formula; system; functional; remark; ΔE(INT4, adduct) vs. separated reactants [kJ mol⁻¹]; electronic energy of TS5 (Si–N bond cleavage) relative to the separated reactants [kJ mol⁻¹]; relative electronic energy of the product complex (separated reactants set to zero) [kJ mol⁻¹]
the aqueous cleavage of the Si-N bond of SiF3-N(SiH3)2 (a cluster model of silicon nitride) by HF; 6 further explicit waters, etchant at 1 mol/L, associative path; ωB97M-V/SMD//B3LYP-D4; this method missed its lab check; -107.0; -86.0; -108.2